Simulation summary

Task: estimate the PBEsol on r2SCAN geometries result for an O vacancy (1.9 Å into the monoclinic HfO2(001) from the electrode's outer plane; nearest its centre are N at 0.8 Å, Hf at 1.5 Å and Ta at 2.1 Å) in a stack of m-HfO2(001) between two TaN(001) contacts (remark: atoms' shifts narrowly missed their lab check; one small model of the interface; the stack has a lower, rebuilt form; atoms move off their sites).
Answer: initial-state O 1s binding-energy shift caused by the defect (one atom 2.9 Å from the defect's centre, the lower in value of 2 sorts there) -0.10 eV, initial-state O 1s binding-energy shift caused by the defect (one atom 2.9 Å from the defect's centre, the higher in value of 2 sorts there) 0.04 eV, initial-state N 1s binding-energy shift caused by the defect (one atom 2.9 Å from the defect's centre) 0.09 eV, initial-state N 1s binding-energy shift caused by the defect (one atom 3.0 Å from the defect's centre) -0.05 eV, initial-state O 1s binding-energy shift caused by the defect (one atom 3.0 Å from the defect's centre) 0.01 eV and initial-state Ta 4f binding-energy shift caused by the defect (one atom 3.1 Å from the defect's centre) 0.32 eV

Task: estimate the PBEsol on HSE06 geometries result for an O vacancy with added N (charge +5; 2.1 Å into the amorphous InGaZnO4 from the interface; nearest its centre are N at 0.0 Å, O at 1.2 Å and O at 1.3 Å) in a stack of a-SiO2 on a-InGaZnO4 (remark: atoms' shifts narrowly missed their lab check; one small model of the interface; includes a wider rearrangement of the stack; an unsure alignment; atoms move off their sites; the passivant doesn't stay bonded at the defect).
Answer: initial-state O 1s binding-energy shift caused by the defect (one atom 3.0 Å from the defect's centre) 0.58 eV, initial-state In 3d binding-energy shift caused by the defect (one atom 3.2 Å from the defect's centre) 0.49 eV, initial-state O 1s binding-energy shift caused by the defect (one atom 3.2 Å from the defect's centre) 1.17 eV, initial-state Ga 2p binding-energy shift caused by the defect (one atom 3.3 Å from the defect's centre) 0.61 eV, initial-state O 1s binding-energy shift caused by the defect (one atom 3.4 Å from the defect's centre) 1.26 eV and initial-state O 1s binding-energy shift caused by the defect (one atom 3.6 Å from the defect's centre) 0.59 eV

Task: estimate the PBEsol on HSE06 geometries result for an O vacancy (charge +2; 2.8 Å into the amorphous Al2O3 from the interface; nearest its centre are Al at 2.1 Å, O at 2.1 Å and O at 2.3 Å) in a stack of Al2O3-covered Si(001) (remark: atoms' shifts narrowly missed their lab check; one small model of the interface; includes a wider rearrangement of the stack).
Answer: initial-state O 1s binding-energy shift caused by the defect (one atom 3.0 Å from the defect's centre) 0.72 eV, initial-state O 1s binding-energy shift caused by the defect (one atom 3.1 Å from the defect's centre, the 3rd highest in value of 3 sorts there) 0.33 eV, initial-state O 1s binding-energy shift caused by the defect (one atom 3.1 Å from the defect's centre, the 2nd highest in value of 3 sorts there) 0.60 eV, initial-state O 1s binding-energy shift caused by the defect (one atom 3.1 Å from the defect's centre, the highest in value of 3 sorts there) 0.69 eV, initial-state Al 2p binding-energy shift caused by the defect (one atom 3.1 Å from the defect's centre) 0.82 eV and initial-state Al 2p binding-energy shift caused by the defect (one atom 3.2 Å from the defect's centre) 0.84 eV

Q: What does PBEsol on HSE06 geometries give for an O vacancy (charge 0; 2.2 Å into the amorphous SiO2 from the interface; nearest its centre are Si at 1.4 Å, Si at 1.5 Å and O at 2.3 Å) in a stack of SiO2 layer on the 4H-SiC(11-20) surface (remark: atoms' shifts narrowly missed their lab check; one small model of the interface)?
A: The initial-state O 1s binding-energy shift caused by the defect (one atom 3.2 Å from the defect's centre) is 0.07 eV, the initial-state O 1s binding-energy shift caused by the defect (one atom 3.3 Å from the defect's centre) is 0.05 eV, the initial-state O 1s binding-energy shift caused by the defect (one atom 3.5 Å from the defect's centre) is 0.00 eV, the initial-state Si 2p binding-energy shift caused by the defect (one atom 3.7 Å from the defect's centre) is 0.00 eV, the initial-state Si 2p binding-energy shift caused by the defect (mean over 2 atoms 3.8 Å from the defect's centre, the lower in value of 2 sorts there) is -0.05 eV and the initial-state Si 2p binding-energy shift caused by the defect (one atom 3.8 Å from the defect's centre, the higher in value of 2 sorts there) is 0.03 eV.

Q: What does PBEsol on r2SCAN geometries give for Si on Hf's site (2.8 Å into the monoclinic HfO2(010) from the electrode's outer plane; nearest its centre are Si at 0.0 Å, O at 1.7 Å and O at 1.8 Å) in a stack of m-HfO2(010) sandwiched by W(110) electrodes (remark: atoms' shifts narrowly missed their lab check; one small model of the interface; includes a wider rearrangement of the stack; atoms move off their sites)?
A: The initial-state O 1s binding-energy shift caused by the defect (one atom 1.7 Å from the defect's centre) is 0.19 eV, the initial-state O 1s binding-energy shift caused by the defect (one atom 1.8 Å from the defect's centre) is 0.27 eV, the initial-state O 1s binding-energy shift caused by the defect (one atom 1.9 Å from the defect's centre, the lower in value of 2 sorts there) is 0.06 eV, the initial-state O 1s binding-energy shift caused by the defect (one atom 1.9 Å from the defect's centre, the higher in value of 2 sorts there) is 0.94 eV, the initial-state W 4f binding-energy shift caused by the defect (one atom 2.7 Å from the defect's centre) is 0.34 eV and the initial-state Hf 4f binding-energy shift caused by the defect (one atom 3.2 Å from the defect's centre) is 0.09 eV.

Task: estimate the PBEsol on HSE06 geometries result for N on O's site with added H (charge +6; 3.7 Å into the amorphous InGaZnO4 from the interface; nearest its centre are O at 0.8 Å, H at 1.1 Å and N at 1.1 Å) in a stack of amorphous Al2O3 on amorphous InGaZnO4 (remark: atoms' shifts narrowly missed their lab check; one small model of the interface; includes a wider rearrangement of the stack; an unsure alignment; atoms move off their sites).
Answer: initial-state O 1s binding-energy shift caused by the defect (one atom 3.6 Å from the defect's centre, the lower in value of 2 sorts there) 1.04 eV, initial-state O 1s binding-energy shift caused by the defect (one atom 3.6 Å from the defect's centre, the higher in value of 2 sorts there) 1.14 eV, initial-state O 1s binding-energy shift caused by the defect (one atom 3.7 Å from the defect's centre) 1.59 eV, initial-state In 3d binding-energy shift caused by the defect (one atom 3.7 Å from the defect's centre) 0.87 eV and initial-state O 1s binding-energy shift caused by the defect (one atom 3.8 Å from the defect's centre) 1.00 eV

Q: What does PBEsol on HSE06 geometries give for an O vacancy with added H (charge +3; 1.2 Å into the amorphous HfO2 from the interface; nearest its centre are H at 0.0 Å, O at 1.0 Å and O at 1.8 Å) in a stack of amorphous HfO2 on amorphous Al2O3 (remark: atoms' shifts narrowly missed their lab check; one small model of the interface; includes a wider rearrangement of the stack; atoms move off their sites; the passivant doesn't stay bonded at the defect)?
A: The initial-state O 1s binding-energy shift caused by the defect (one atom 2.7 Å from the defect's centre) is 0.38 eV, the initial-state Hf 4f binding-energy shift caused by the defect (one atom 2.7 Å from the defect's centre) is 0.25 eV, the initial-state O 1s binding-energy shift caused by the defect (one atom 2.8 Å from the defect's centre) is 0.16 eV, the initial-state Hf 4f binding-energy shift caused by the defect (one atom 2.8 Å from the defect's centre) is 0.13 eV, the initial-state Hf 4f binding-energy shift caused by the defect (one atom 2.9 Å from the defect's centre) is 0.48 eV and the initial-state O 1s binding-energy shift caused by the defect (one atom 3.5 Å from the defect's centre, the lower in value of 2 sorts there) is -0.13 eV.

Q: What does PBEsol on HSE06 geometries give for an O vacancy with added N (charge +1; 0.1 Å into the amorphous In3GaZn2O8 from the interface; nearest its centre are N at 0.0 Å, O at 1.5 Å and Al at 1.9 Å) in a stack of a-Al2O3 on a-In3GaZn2O8 (remark: atoms' shifts narrowly missed their lab check; one small model of the interface)?
A: The initial-state O 1s binding-energy shift caused by the defect (one atom 1.5 Å from the defect's centre) is 3.74 eV, the initial-state Al 2p binding-energy shift caused by the defect (one atom 1.9 Å from the defect's centre) is 0.63 eV, the initial-state Ga 2p binding-energy shift caused by the defect (one atom 2.0 Å from the defect's centre) is 0.28 eV, the initial-state In 3d binding-energy shift caused by the defect (one atom 2.3 Å from the defect's centre) is 0.31 eV, the initial-state Al 2p binding-energy shift caused by the defect (one atom 2.6 Å from the defect's centre, the lower in value of 2 sorts there) is 1.02 eV and the initial-state Al 2p binding-energy shift caused by the defect (one atom 2.6 Å from the defect's centre, the higher in value of 2 sorts there) is 1.43 eV.

Q: What does PBEsol on r2SCAN geometries give for Al on Zr's site (3.1 Å into the orthorhombic Hf0.5Zr0.5O2 from the electrode's outer plane that the polarization points away from; nearest its centre are Al at 0.0 Å, O at 1.8 Å and O at 1.8 Å) in a stack of orthorhombic Hf0.5Zr0.5O2 between TiN(111) electrodes with 5.6 more O per nm² (remark: atoms' shifts narrowly missed their lab check; one small model of the interface; the oxide has a head-to-head domain wall)?
A: The initial-state O 1s binding-energy shift caused by the defect (one atom 1.8 Å from the defect's centre, the 3rd highest in value of 3 sorts there) is -0.32 eV, the initial-state O 1s binding-energy shift caused by the defect (mean over 2 atoms 1.8 Å from the defect's centre, the 2nd highest in value of 3 sorts there) is -0.21 eV, the initial-state O 1s binding-energy shift caused by the defect (one atom 1.8 Å from the defect's centre, the highest in value of 3 sorts there) is -0.11 eV, the initial-state O 1s binding-energy shift caused by the defect (one atom 2.9 Å from the defect's centre) is -0.54 eV, the initial-state Hf 4f binding-energy shift caused by the defect (one atom 3.1 Å from the defect's centre) is -0.15 eV and the initial-state O 1s binding-energy shift caused by the defect (one atom 3.1 Å from the defect's centre) is -0.39 eV.

Q: What does PBEsol on HSE06 geometries give for an O vacancy with added NH (charge 0; 0.1 Å into the amorphous In3GaZn2O8 from the interface; nearest its centre are H at 0.5 Å, N at 0.5 Å and Zn at 2.0 Å) in a stack of amorphous HfO2 on amorphous In3GaZn2O8 (remark: atoms' shifts narrowly missed their lab check; one small model of the interface; a lower structure may be missing)?
A: The initial-state O 1s binding-energy shift caused by the defect (one atom 3.7 Å from the defect's centre) is -0.03 eV and the initial-state O 1s binding-energy shift caused by the defect (one atom 3.9 Å from the defect's centre) is -0.06 eV.

Q: What does PBEsol on HSE06 geometries give for an O vacancy (charge 0; 3.1 Å into the amorphous SiO2 from the interface; nearest its centre are Si at 1.4 Å, Si at 1.4 Å and O at 2.2 Å) in a stack of a-ZrO2 on a-SiO2 (remark: atoms' shifts narrowly missed their lab check; one small model of the interface)?
A: The initial-state O 1s binding-energy shift caused by the defect (one atom 3.6 Å from the defect's centre, the lower in value of 2 sorts there) is -0.02 eV, the initial-state O 1s binding-energy shift caused by the defect (one atom 3.6 Å from the defect's centre, the higher in value of 2 sorts there) is 0.06 eV, the initial-state Si 2p binding-energy shift caused by the defect (one atom 3.6 Å from the defect's centre) is -0.04 eV and the initial-state O 1s binding-energy shift caused by the defect (one atom 3.7 Å from the defect's centre) is -0.01 eV.

Task: estimate the PBEsol on HSE06 geometries result for a Si dangling bond (backed by two Si and one O) with added F (charge 0; 0.1 Å into the amorphous SiO2 from the Si/SiO2 interface at the channel's upper face; nearest its centre are Si at 0.8 Å, F at 0.8 Å and O at 2.0 Å) in a stack of La-doped HfO2/SiO2 bilayer on the Si(001) substrate (remark: atoms' shifts narrowly missed their lab check; one small model of the interface).
Answer: initial-state O 1s binding-energy shift caused by the defect (one atom 3.7 Å from the defect's centre) 0.00 eV, initial-state Si 2p binding-energy shift caused by the defect (one atom 3.8 Å from the defect's centre) 0.03 eV, initial-state O 1s binding-energy shift caused by the defect (one atom 3.8 Å from the defect's centre) 0.01 eV, initial-state Si 2p binding-energy shift caused by the defect (one atom 3.9 Å from the defect's centre, the lower in value of 2 sorts there) -0.04 eV, initial-state Si 2p binding-energy shift caused by the defect (one atom 3.9 Å from the defect's centre, the higher in value of 2 sorts there) 0.03 eV and initial-state Si 2p binding-energy shift caused by the defect (one atom 4.0 Å from the defect's centre) -0.02 eV

Q: What does PBEsol on HSE06 geometries give for an O vacancy (charge +2; 5.8 Å into the amorphous SiO2 from the interface; nearest its centre are O at 1.8 Å, Si at 1.9 Å and Si at 2.0 Å) in a stack of orthorhombic Hf0.5Zr0.5O2(100) on amorphous SiO2 (remark: atoms' shifts narrowly missed their lab check; one small model of the interface; the alloy is an ordered stand-in)?
A: The initial-state O 1s binding-energy shift caused by the defect (one atom 3.9 Å from the defect's centre) is 1.42 eV, the initial-state Si 2p binding-energy shift caused by the defect (one atom 4.0 Å from the defect's centre, the lower in value of 2 sorts there) is 1.22 eV, the initial-state Si 2p binding-energy shift caused by the defect (one atom 4.0 Å from the defect's centre, the higher in value of 2 sorts there) is 1.63 eV, the initial-state O 1s binding-energy shift caused by the defect (one atom 4.1 Å from the defect's centre, the lower in value of 2 sorts there) is 0.87 eV and the initial-state O 1s binding-energy shift caused by the defect (one atom 4.1 Å from the defect's centre, the higher in value of 2 sorts there) is 1.20 eV.

Task: estimate the PBEsol on HSE06 geometries result for an O vacancy with 2 N in place of 2 O beside it (charge +2; 0.6 Å into the amorphous In2O3 from the interface; nearest its centre are Hf at 1.5 Å, N at 1.9 Å and N at 1.9 Å) in a stack of a-HfO2 on a-In2O3 (remark: atoms' shifts narrowly missed their lab check; one small model of the interface; includes a wider rearrangement of the stack).
Answer: initial-state O 1s binding-energy shift caused by the defect (one atom 3.5 Å from the defect's centre) 0.27 eV, initial-state O 1s binding-energy shift caused by the defect (one atom 3.7 Å from the defect's centre, the lower in value of 2 sorts there) 0.00 eV, initial-state O 1s binding-energy shift caused by the defect (one atom 3.7 Å from the defect's centre, the higher in value of 2 sorts there) 0.61 eV, initial-state In 3d binding-energy shift caused by the defect (one atom 3.9 Å from the defect's centre) -0.13 eV, initial-state O 1s binding-energy shift caused by the defect (one atom 4.1 Å from the defect's centre) 0.23 eV and initial-state Hf 4f binding-energy shift caused by the defect (one atom 4.1 Å from the defect's centre) 0.21 eV

Task: estimate the PBEsol on HSE06 geometries result for a Ga dangling bond (backed by two As and one O) with added OH (charge 0; 0.2 Å into the amorphous Al2O3 from the interface; nearest its centre are O at 0.6 Å, H at 1.0 Å and Ga at 1.4 Å) in a stack of Al2O3/In0.5Ga0.5As(001) stack (cation-terminated substrate) (remark: atoms' shifts narrowly missed their lab check; one small model of the interface; the alloy is an ordered stand-in).
Answer: initial-state O 1s binding-energy shift caused by the defect (one atom 4.0 Å from the defect's centre) 0.01 eV, initial-state In 3d binding-energy shift caused by the defect (one atom 4.0 Å from the defect's centre) 0.01 eV, initial-state O 1s binding-energy shift caused by the defect (mean over 2 atoms 4.1 Å from the defect's centre) 0.01 eV, initial-state Al 2p binding-energy shift caused by the defect (one atom 4.2 Å from the defect's centre) 0.03 eV, initial-state Al 2p binding-energy shift caused by the defect (one atom 4.3 Å from the defect's centre) 0.06 eV and initial-state In 3d binding-energy shift caused by the defect (one atom 4.8 Å from the defect's centre) 0.04 eV

Task: estimate the PBEsol on HSE06 geometries result for interstitial H (charge -1; 2.0 Å into the amorphous SiO2 from the Si0.75Ge0.25/SiO2 interface at the channel's lower face; nearest its centre are H at 0.0 Å, Si at 1.5 Å and O at 2.5 Å) in a stack of HfO2/SiO2 on Si0.75Ge0.25(001) strained to Si (remark: atoms' shifts narrowly missed their lab check; one small model of the interface; the alloy is an ordered stand-in; atoms move off their sites).
Answer: initial-state O 1s binding-energy shift caused by the defect (one atom 3.0 Å from the defect's centre) -0.13 eV, initial-state Si 2p binding-energy shift caused by the defect (one atom 3.3 Å from the defect's centre, the lower in value of 2 sorts there) -0.48 eV, initial-state Si 2p binding-energy shift caused by the defect (one atom 3.3 Å from the defect's centre, the higher in value of 2 sorts there) -0.32 eV, initial-state O 1s binding-energy shift caused by the defect (one atom 3.4 Å from the defect's centre, the lower in value of 2 sorts there) -0.18 eV, initial-state O 1s binding-energy shift caused by the defect (one atom 3.4 Å from the defect's centre, the higher in value of 2 sorts there) -0.11 eV and initial-state Si 2p binding-energy shift caused by the defect (one atom 3.6 Å from the defect's centre) -1.16 eV

Q: What does PBEsol on HSE06+D3(BJ) geometries give for an O dangling bond (backed by one Hf) (charge -1; 2.0 Å into the amorphous HfO2 from the interface; nearest its centre are O at 0.0 Å, Hf at 1.9 Å and Hf at 2.1 Å) in a stack of a-HfO2-coated WS2 monolayer (remark: atoms' shifts narrowly missed their lab check; one small model of the interface)?
A: The initial-state O 1s binding-energy shift caused by the defect (one atom 2.9 Å from the defect's centre) is -0.19 eV, the initial-state O 1s binding-energy shift caused by the defect (one atom 3.0 Å from the defect's centre) is -0.14 eV, the initial-state O 1s binding-energy shift caused by the defect (one atom 3.4 Å from the defect's centre, the lower in value of 2 sorts there) is -0.24 eV, the initial-state O 1s binding-energy shift caused by the defect (one atom 3.4 Å from the defect's centre, the higher in value of 2 sorts there) is -0.16 eV, the initial-state Hf 4f binding-energy shift caused by the defect (one atom 3.4 Å from the defect's centre) is -0.33 eV and the initial-state Hf 4f binding-energy shift caused by the defect (one atom 3.6 Å from the defect's centre, the lower in value of 2 sorts there) is -0.45 eV.

Task: estimate the PBEsol on HSE06 geometries result for an O vacancy (charge 0; 2.7 Å into the amorphous InGaZn4O7 from the interface; nearest its centre are Ga at 1.5 Å, Zn at 1.7 Å and Zn at 2.0 Å) in a stack of a-HfO2 on a-InGaZn4O7 (remark: atoms' shifts narrowly missed their lab check; one small model of the interface).
Answer: initial-state O 1s binding-energy shift caused by the defect (one atom 2.7 Å from the defect's centre, the higher in value of 2 sorts there) 0.14 eV, initial-state O 1s binding-energy shift caused by the defect (one atom 2.8 Å from the defect's centre) 0.16 eV, initial-state O 1s binding-energy shift caused by the defect (mean over 2 atoms 2.9 Å from the defect's centre) 0.08 eV, initial-state O 1s binding-energy shift caused by the defect (one atom 3.1 Å from the defect's centre, the lower in value of 2 sorts there) -0.08 eV, initial-state O 1s binding-energy shift caused by the defect (one atom 3.1 Å from the defect's centre, the higher in value of 2 sorts there) 0.12 eV and initial-state O 1s binding-energy shift caused by the defect (one atom 3.3 Å from the defect's centre, the lower in value of 2 sorts there) -0.11 eV

Q: What does PBEsol on HSE06 geometries give for an O vacancy (charge 0; 6.6 Å into the amorphous HfO2 from the interface; nearest its centre are Hf at 1.6 Å, Hf at 2.0 Å and Hf at 2.4 Å) in a stack of HfO2-covered Si(001) (remark: atoms' shifts narrowly missed their lab check; one small model of the interface)?
A: The initial-state O 1s binding-energy shift caused by the defect (mean over 3 atoms 2.9 Å from the defect's centre) is 0.15 eV, the initial-state O 1s binding-energy shift caused by the defect (one atom 3.0 Å from the defect's centre) is 0.05 eV, the initial-state O 1s binding-energy shift caused by the defect (one atom 3.1 Å from the defect's centre) is 0.02 eV, the initial-state O 1s binding-energy shift caused by the defect (one atom 3.2 Å from the defect's centre) is -0.03 eV, the initial-state O 1s binding-energy shift caused by the defect (one atom 3.3 Å from the defect's centre) is -0.01 eV and the initial-state Hf 4f binding-energy shift caused by the defect (one atom 3.5 Å from the defect's centre) is 0.02 eV.

Task: estimate the PBEsol on HSE06 geometries result for interstitial H (charge +1; 1.0 Å into the amorphous InGaZnO4 from the interface; nearest its centre are H at 0.0 Å, O at 1.0 Å and O at 2.0 Å) in a stack of a-HfO2 on a-InGaZnO4 (remark: atoms' shifts narrowly missed their lab check; one small model of the interface).
Answer: initial-state O 1s binding-energy shift caused by the defect (mean over 2 atoms 3.0 Å from the defect's centre, the lower in value of 2 sorts there) 0.13 eV, initial-state O 1s binding-energy shift caused by the defect (one atom 3.0 Å from the defect's centre, the higher in value of 2 sorts there) 0.31 eV, initial-state In 3d binding-energy shift caused by the defect (one atom 3.2 Å from the defect's centre) 0.26 eV, initial-state O 1s binding-energy shift caused by the defect (one atom 3.3 Å from the defect's centre) 0.27 eV, initial-state Hf 4f binding-energy shift caused by the defect (one atom 3.3 Å from the defect's centre) 0.06 eV and initial-state O 1s binding-energy shift caused by the defect (one atom 3.5 Å from the defect's centre) 0.10 eV